First-principles data

Sc-Ta-Fe compound ScTaFe4 in F-43m, #216, Hf_Ta defect, 1 of 4 replaced by DFT-PBEsol => substitution energy -0.49 eV
hafnium tantalum carbide (HfTa3C2) in C2/m, #12 by DFT-PBEsol => volume 14.1 Å³/atom
Ca-Rh-Al compound CaRh2Al2 in P4/mbm, #127 by DFT-r2SCAN => lattice constant a 7.442 Å, lattice constant c 2.913 Å, density 6.171 g/cm³, mean distance to the nearest neighbour 2.648 Å, shortest distance between two atoms 2.604 Å
Cr2GaN in R3m by PET-OMat-S (machine-learned potential) => shear modulus (Hill average) 79.28 GPa, Young's modulus (Hill average) 202.4 GPa, elastic constant C11 228.9 GPa, elastic constant C12 84.35 GPa, elastic constant C13 117.5 GPa, elastic constant C33 278.5 GPa
calcium platinum bismuth oxide (Ca4PtBiO) in I4mm, #107, neutral Ca_Bi defect, cell size N_atoms = 35 by DFT-PBEsol => density of states within about 0.4 eV of the Fermi level 0.439 states/eV per atom
Ca2ScBiO6 in P21/c, (010) surface, 11.5 Å film by DFT-r2SCAN => ionization potential 6.28 eV
Cu5Si2S7 in P1, #1 by r2SCAN+SOC => density of states within about 0.4 eV of the Fermi level 0.432 states/eV per atom
Bi2Sb2Te3 in R-3m, #166, neutral V_Sb defect, pure-element reservoirs, 28-atom supercell by rev-vdW-DF2 => formation energy 1.05 eV
Sc6SiS5 in C2/m, #12, In_Si defect, 1 of 4 replaced by MACE-MPA-0 (machine-learned potential) => substitution energy 1.69 eV
barium copper silver oxide (BaCuAgO2) in C2/c, #15 by WC (remark: doubtful: it includes the strain energy of another functional's geometry) => energy of mixing from BaAg2O2 and BaCu2O2 in the I41/amd structure -8.504 meV/atom
fergusonite lutetium niobate in C2/c, #15 by HISS+SOC => theoretical smallest direct gap 6.209 eV
SrCaRhGa in R3m, (11-20) surface, 6.4 Å film by DFT-r2SCAN => mean distance to the nearest neighbour 2.721 Å, distance between the film's outermost nuclei 4.494 Å, shortest distance between two atoms 2.358 Å
In4PAs3 in R-3m, #166, (10-10) surface plane, 5.7 Å slab by DFT-HSE06 (remark: doubtful: it includes the strain energy of another functional's geometry) => surface energy 0.39 J/m2
SnGeSi6 in Amm2, #38, neutral V_Ge defect, cell size N_atoms = 64 by DFT-r2SCAN => mean outward shift of the defect site's first shell of neighbours -0.223 Å, largest shift of a host atom 0.517 Å
cesium bismuth oxide (Cs4Bi2O5) in Cm, #8 by DFT-HSE06 => volume 29.1 Å³/atom
Na4MoN2O2 in P-1 by DFT-HSE06 => lattice constant a 5.847 Å, lattice constant b 5.880 Å, lattice constant c 8.860 Å